First-principles data

Fe₂CoRh (Fm-3m) (start: r²SCAN) was studied in G0W0 from r²SCAN, where its G0W0 electron lifetime at 2 eV equals 2.8 fs, its G0W0 electron inelastic mean free path at 2 eV equals 1.4 nm, its τh at 2 eV (G₀W₀) equals 12.8 fs, its G0W0 hole inelastic mean free path at 2 eV equals 2.6 nm, its G0W0 electron inelastic mean free path at 5 eV equals 1.1 nm and its λ_maj/λ_min for electrons at 2 eV (G0W0) equals 30.3.
Li₅BaYHgSb₄ (P3m1) (temperature: 300) was studied in Boltzmann equation in PET-MAD, on a structure that the potential relaxed and DFT didn't, where its average κL at 300 K (MLIP, BTE) equals 0.85 W/m·K, its maximum directional lattice thermal conductivity κ_lat at T = 300 K (BTE with MLIP force constants) equals 1.00 W/m·K, its lattice thermal conductivity along the least conductive direction at 300 K (BTE, machine-learned potential) equals 0.57 W/m·K, its highest-to-lowest directional ratio of lattice thermal conductivity κl at 300 K obtained by solving the BTE with a machine learning potential (MLP) equals 1.75, its mean phonon thermal conductivity κph at 300 K for isotopically pure material (Boltzmann transport, machine-learned force field) equals 0.86 W/m·K and its average phonon linewidth-to-frequency ratio at 300 K from the Boltzmann transport equation with a machine-learned interatomic potential equals 6.19 %.
CaAl₄ON₄ (R3m) was studied in r²SCAN, where its crystal density equals 3.29 g/cc and its cohesive energy Ec equals 5.72 eV per atom.
Ag₂CdTiS₄(0 1 0) surface (Pmn2₁) was studied in r²SCAN+rVV10, where its ionisation energy equals 6.02 eV.
La3BC2Te2 (Pnma) was studied in a learned potential, on a structure that the potential relaxed and DFT didn't, where its volume of the MLFF-optimized structure without DFT optimization equals 23.77 A^3/atom, its formation energy from a machine-learning potential on its own relaxed structure without DFT relaxation equals -0.953 eV per atom and its ΔE_MLIP vs. competing phases (MLIP-relaxed, not DFT-relaxed) equals 182 meV per atom.
Within r²SCAN, Mg5Ag2P4 (I-42m) is found to have an enthalpy of formation of -0.57 eV per atom.
Within HSE, Cu₆TiWTe₈ (F-43m) is found to have a calculated band gap Eg of 1.23 eV.
Within a model fitted to full electron-phonon transport (PBEsol, on bands fitted to HSE06's), NaHoS₂ (R-3m) (carriers: electrons) is found to have a peak directionally averaged thermoelectric power factor for electrons, predicted by a model fit to full matrix elements of 10 μW/(cm K²).
Within r²SCAN+rVV10, CaGe₅(P₂Se₆)₃ (Pc) is found to have a modulus of rigidity (G) of 15 GPa and a Young's modulus of 37 GPa.
LuHfTaO3 (P-6) was studied in r²SCAN, where its modulus of rigidity (G) equals 123 GPa and its Young's modulus equals 311 GPa.
AgGaOS (P2₁/c) was studied in TASK, where its calculated direct–fundamental bandgap difference (TASK) equals 0.12 eV.
Within r²SCAN+U+rVV10, CuTeCl₅ (P4/n) is found to have a modulus of rigidity (G) of 7 GPa and a Young's modulus of 19 GPa.
PbSn₂Po₂Te(0 0 1) surface (I4/mmm) was studied in r²SCAN+rVV10, where its γ_surf equals 0.29 J/m^2.
The (10-10) surface of TiAl5 (P6322) was studied in r²SCAN, where its vacuum work function equals 4.15 eV.
Within r²SCAN, HfZrOs₂ (Amm2) is found to have a crystal density of 15.06 g/cc, a signed distance to the hull of all other phases (positive above) of 429 meV per atom, a cohesive energy Ec of 7.34 eV per atom and a density of states at the Fermi energy of 0.75 per eV per atom.
Within r²SCAN, the (110) surface of V2MoH (I-4m2) is found to have a γ_surf of 2.75 J/m^2.